DFT results

Crystal & Space group & System & Theory & Remark & Result \\
\hline
Sr$_{2}$CrWO$_{6}$ double perovskite & I4/m & - & PBEsol & - & volume per atom 11.7 A^3/atom \\
Mg2V2O7 & C2/m & - & PET-MAD-S 1.6 (machine-learned potential) & - & lowest zone-center optical phonon frequency (negative if imaginary) 97.62 cm^-1 \\
Bi$_{2}$OS$_{2}$ & P4/nmm & strained +4.5% in shear between [001] and [100] & HSE06+D3 & without LO-TO splitting & maximum zone-center phonon frequency (no LO-TO splitting) 498 cm^-1 \\
Rb$_{5}$AgSOTe & P4mm & - & mBEEF & - & average electron effective mass 0.50 m0 \\
AcHgO$_{6}$I & P312 & - & PBEsol & - & Debye temperature from elastic constants 273.9 K \\
ScHgZnAl & F-43m & - & HSE06 & - & calculated bandgap 0.00 eV \\
CoCuPd$_{8}$ & Cmmm & - & PBEsol & without LO-TO splitting & maximum zone-center phonon frequency (no LO-TO splitting) 239 cm^-1 \\
Ni3Cu & P4/mmm & - & LDA & without LO-TO splitting & maximum zone-center phonon frequency (no LO-TO splitting) 310 cm^-1 \\
Ti$_{3}$Pd & I4/mmm & - & PBEsol & - & formation energy from the elements -0.25 eV/atom \\
Ta$_{2}$V$_{3}$Mn & R$\bar{3}$m & - & AM05 & - & density of states N(E) averaged over approximately E$_{F}$ ± 0.2 eV 0.468 states/eV per atom \\
Hf$_{2}$Nb$_{2}$C$_{3}$N & Pmmm & - & BEEF-vdW & - & formation energy from the elements -0.96 eV/atom \\
In$_{2}$BiTe & R$\bar{3}$m & - & optB86b-vdW & - & volume per atom 30.4 A^3/atom \\
RbInSe & P2$_{1}$/m & - & r2SCAN & - & volume per atom 33.9 A^3/atom \\
CsRbZnTe & F$\bar{4}$3m & - & PBEsol & without LO-TO splitting & maximum zone-center phonon frequency (no LO-TO splitting) 82 cm^-1 \\
La$_{2}$Rh$_{3}$Ge & R$\bar{3}$m & -4.5% biaxial strain in (0001), no Poisson relaxation & HSEsol & - & density of states N(E) averaged over approximately E$_{F}$ ± 0.2 eV 0.397 states/eV per atom; strain-induced change in total energy 76.76 meV atom⁻¹; average of the two in-plane principal stresses (tension taken as positive) -16.90 GPa \\
W$_{2}$PtIr & Amm2 & - & PBEsol & - & resistivity ρ at 300 K 51.2 μΩ cm \\
LaRu$_{2}$GeAs & I4mm & - & r2SCAN & - & e-ph resistivity at 300 K (I ∥ ab) 45.62 μΩ cm; 300 K lattice-scattering resistivity along c 15.17 μΩ cm; λ$_{ep}$ 0.352; electron mean free path at 300 K 6.836 nm \\
Cd3HgS2Te2 & P3m1 & +1% uniaxial strain along [0001] & PBEsol & - & lowest zone-center optical phonon frequency (negative if imaginary) 19.39 cm^-1 \\
TiInSi & Cmcm & - & PBEsol & - & compression modulus 109 GPa \\
ordered InP$_{0.2}$Sb$_{0.8}$ & I$\bar{4}$ & - & HSE06 & - & calculated bandgap 0.41 eV \\
Li$_{2}$Ga$_{2}$SeTe$_{3}$ & C2 & - & HSE06 & - & volume per atom 28.2 A^3/atom \\
AgMg$_{2}$InO$_{4}$ & I$\bar{4}$2m & - & SCAN+rVV10 & - & volume per atom 13.6 A^3/atom \\
K2CaCdBi2 & P-4m2 & - & PBEsol & - & compression modulus 21 GPa \\
MnFeNiGa & Imm2 & - & PBEsol & - & volume per atom 11.4 A^3/atom \\